Computed values

Ra4GdIr3O12 (R-3m, no. 166) by DFT (r2SCAN) -> field gradient Vzz (Gd) 2.07 ×10²¹ V/m², field gradient's asymmetry (Gd) 0.01, quadrupole coupling size (Gd) 63.4 MHz, highest NQR line (Gd) 31.7 MHz
BaSn(IO3)6 (R3, no. 146) by DFT (r2SCAN) -> energy above hull 0.0 meV/atom, cohesive energy 3.20 eV/atom, density 5.15 g/cm³, formation energy with spin-orbit coupling -0.721 eV/atom